MgV2O5 [Cmcm]; r2SCAN+U; Λ50 (r2SCAN+U phonon BTE, 300 K): 29.3 nm; r2SCAN+U BTE 4ph share of heat-carrying phonon scattering at room temperature: 20.0 %; enhancement of lattice thermal conductivity by isotopic purification at room temperature (r2SCAN+U): 0.3 %